Calculated properties

* pyrite-type SiN₂, +2% uniaxial deformation along [111]: r2SCAN+D3(BJ) (remark: without LO-TO splitting) highest optical phonon frequency at Γ 1018 cm-1
* monoclinic Mg₅AsP₇ in Cm, No. 8: PET-OMat-S (machine-learned potential) (remark: without LO-TO splitting) highest optical phonon frequency at Γ 477 cm-1
* rhombohedral InGa₅Sb₆ in R3, No. 146, (0001) plane strained biaxially by +2%: r2SCAN (remark: without LO-TO splitting) highest optical phonon frequency at Γ 209 cm-1
* trigonal SrLaNi₂Sb₂ in P3̄m1, No. 164: r2SCAN (remark: without LO-TO splitting) highest optical phonon frequency at Γ 217 cm-1
* δ′-niobium nitride, -1.5% uniaxial deformation along [11̄00]: PBEsol (remark: without LO-TO splitting) highest optical phonon frequency at Γ 666 cm-1
* Na2CdSnTe4 in I-4: PBEsol (remark: without LO-TO splitting) highest optical phonon frequency at Γ 185 cm-1
* monoclinic SrPb₂O₂I₂ in C2/m, No. 12: r2SCAN+rVV10 (remark: without LO-TO splitting) highest optical phonon frequency at Γ 417 cm-1
* orthorhombic NbAsS in Immm, No. 71, +3% uniaxial deformation along [001]: r2SCAN (remark: without LO-TO splitting) highest optical phonon frequency at Γ 311 cm-1